Calculations on the etch step (*O)3TiF + H2O(g) → (*O)2TiF(OH)···*OH (H2O adding across the Ti-O back bond; Ti in place of the reacting Si atom) on α-cristobalite SiO<sub>2</sub>(101) at a single-silanol coverage of 4.9 groups/nm² (1.63 nm² cell) with RPBE//r2SCAN+rVV10 (remark: not checked against measurements) yield a pre-reaction adsorption energy (negative = favorable) of -0.02 eV, an energy of the product state with respect to the non-interacting reactants of 0.42 eV and an energy of reaction from isolated reactants to product at the most favorable site sampled of 0.14 eV.

With RPBE//r2SCAN+rVV10, we obtain for the reaction Si3H8(g) → Si2H5* + SiH3* (dissociative adsorption) at the two atoms of one dimer (bare Si and bare Si) on otherwise chlorine-terminated Si(001)-2×1 surface (2.36 nm² cell) (remark: not checked against measurements) an adsorption energy prior to reaction (negative values indicate binding) of 0.35 eV and a ΔE from reactants at infinite separation to product of -1.32 eV.

With HSE06-D3(BJ)//r2SCAN+rVV10 with a CCSD(T) cluster correction, we obtain for the etch step (*Si)SiF3 + HF(g) → *SiH + SiF4(g) (HF breaking the last Si-Si back bond; once the site has reacted with 2 HF) on Si0.5Ge0.5(100)-(2×1), with one H on each dimer atom (at the Si that starts bonded to F at 1.58, F at 1.59, F at 1.59 and Si at 2.33 Å, whose 2.33 Å bond breaks, 1.22 nm² cell) (remark: not checked against measurements; one random arrangement of the alloy) a pre-reaction adsorption energy (negative = favorable) of -0.21 eV.

With r2SCAN+rVV10, we obtain for the reaction O-H* + HfCl4 → O-HfCl3* + HCl (first ligand exchange) on mixed OH- and H-terminated Ge(100)-(2×1), one of each on every dimer, OH all on one side of the dimer row (1.28 nm² cell) (remark: not checked against measurements) an adsorption energy prior to reaction, negative for binding of -1.66 eV, a ΔE<sub>rxn</sub> from the separated reactants to the separated products of -0.70 eV, an E<sub>rxn</sub> with the gaseous product still adsorbed, relative to the separated reactants of -0.86 eV and a desorption energy of the gaseous product of 0.15 eV.